First-principles data

In5P3Sb2 [I-4m2] by PBEsol -> unit cell dimension a 4.336 angstrom, unit-cell parameter c 30.67 angstrom, D_calc 5.244 g cm⁻³, average nearest-neighbor distance ⟨dNN⟩ 2.621 angstrom
Cd2SSe [P-6m2], +2.4% equibiaxial strain in (0001) by PBEsol (remark: without LO-TO splitting) -> highest optical phonon frequency at Γ 202 1/cm
Fe3AgB2 [P6422] by PBE -> E_f -0.02 eV atom⁻¹
Ta4WC5 (tantalum tungsten carbide) [R-3m], +0.75% equibiaxial strain in (0001) by MACE-MPA-0 (machine-learned potential) -> atomic volume 11.1 A^3/atom